DFT results

Crystal	Method	Preferred charge state when the Fermi level lies at the middle of the band gap [e]	Most positive stable charge state [e]	q_min (stable charge states) [e]
adatom of S on free-standing monolayer MoS2 (2H) under 2% biaxial compression	dielectric-dependent range-separated hybrid r2SCAN	0.00	0.00	-1
Pt interstitial impurity inside a free-standing trigonal-prismatic (2H) WSe2 monolayer	dielectric-dependent range-separated hybrid r2SCAN	0.00	1	-1